sodium monouranate (space group Pbca) by r2SCAN shifted to the HSE06 gap -> a-axis refractive index at 589 nm 1.94, refractive index nb at 589 nm 1.93, refractive index along the c axis at 589 nm 1.92
KSrZnF6 (space group Imma) by r2SCAN shifted to the HSE06 gap -> a-axis refractive index at 589 nm 1.50, refractive index nb at 589 nm 2.52, refractive index along the c axis at 589 nm 2.76
CeUH2Br4 (space group P-6m2) by r2SCAN+rVV10 shifted to the HSE06 gap -> ordinary index no at 589 nm (E ⊥ c) 2.09, refractive index along the c axis at 589 nm 1.98
Tl3Mg2USe6 (space group C2/m) by r2SCAN+rVV10 shifted to the HSE06 gap -> refractive index nb at 589 nm 3.32, a-axis refractive index at 589 nm 3.35, n(589 nm, E ⊥ ab) 3.73
C16H20CuN4O6 (space group P-1) by r2SCAN+rVV10 shifted to the HSE06 gap -> refractive index at 589 nm for light polarized at 35° to a 1.57, RI at 589 nm (vibration direction 15° from b) 1.78, refractive index (589 nm, 45° from c) 1.91
Rb3GaBi2 (space group Ibam) by r2SCAN+rVV10 shifted to the HSE06 gap -> a-axis refractive index at 589 nm 3.25, refractive index nb at 589 nm 2.52, refractive index along the c axis at 589 nm 3.50
manganic oxide (space group P-1) by r2SCAN+U shifted to the HSE06 gap -> refractive index at 589 nm for light polarized at 44° to a 2.50, refractive index (589 nm, 32° from c) 2.60, RI at 589 nm (vibration direction 46° from b) 2.65
NaBaZrF7 (space group Pnma) by r2SCAN shifted to the HSE06 gap -> a-axis refractive index at 589 nm 1.53, refractive index nb at 589 nm 1.54, refractive index along the c axis at 589 nm 1.52
C3H13CaO11P (space group P21) by r2SCAN+rVV10 shifted to the HSE06 gap -> refractive index at 589 nm for light polarized at 37° to a 1.52, refractive index nb at 589 nm 1.54, refractive index (589 nm, 50° from c) 1.55
strontium tantalum oxynitride (space group Pmn21) by r2SCAN shifted to the HSE06 gap -> a-axis refractive index at 589 nm 2.26, refractive index nb at 589 nm 2.54, refractive index along the c axis at 589 nm 2.89
CsIBr4 (space group C2/c) by r2SCAN+rVV10 shifted to the HSE06 gap -> refractive index (589 nm, 13° from c) 2.22, refractive index nb at 589 nm 2.39, refractive index at 589 nm for light polarized at 19° to a 2.78
Eu(OH)Br (space group C2/m) by r2SCAN shifted to the HSE06 gap -> refractive index at 589 nm for light polarized at 4° to a 1.87, n (λ = 589 nm, E nearly ⊥ ab) 1.88, refractive index nb at 589 nm 1.89
TlAg2SrCl8 (space group P2/m) by r2SCAN+rVV10 shifted to the HSE06 gap -> refractive index nb at 589 nm 1.68, refractive index (589 nm, 31° from c) 2.21, refractive index at 589 nm for light polarized at 35° to a 2.74
RbTl(SeH)2 (space group I4/m) by r2SCAN+rVV10 shifted to the HSE06 gap -> ordinary index no at 589 nm (E ⊥ c) 2.61, refractive index along the c axis at 589 nm 2.50
Li3Ca2TaSe6 (space group C2/m) by r2SCAN shifted to the HSE06 gap -> n (λ = 589 nm, E nearly ⊥ ab) 3.29, refractive index nb at 589 nm 3.67, refractive index at 589 nm for light polarized at 8° to a 3.68
Li2SrZnF6 (space group R3) by r2SCAN shifted to the HSE06 gap -> ordinary index no at 589 nm (E ⊥ c) 1.47, refractive index along the c axis at 589 nm 1.46